[DFT (r2SCAN)] B3 ZnO, O 1s XPS peak, reference: IrO2, in space group 136: binding energy from the valence band top = 529.02 eV, binding energy shift = -0.98 eV, initial state part of the shift = -2.42 eV, screening part of the shift = 1.44 eV